[r²SCAN+rVV10] NbFeSi (space group Pnma, no. 62): heat of formation = -0.58 eV per atom
[r²SCAN+rVV10] half-Heusler TiNiSn (space group F-43m): heat of formation = -0.59 eV per atom